First-principles data

Compound & Symmetry & System & Method & Remark & Result \\
\hline
NbNi2 & I4/mmm & (001) surface, 15.6 Å film & r2SCAN+rVV10 & doubtful: the average over energy may be far from the value at the Fermi level itself, and can even change the other way & density of states within about 0.2 eV of the Fermi level 0.683 states/eV per atom \\
Ir3 Ti4 V1 & I4/mmm & - & DFT (PBEsol) & - & lowest optical phonon at the zone centre (negative if imaginary) 128.3 cm⁻¹ \\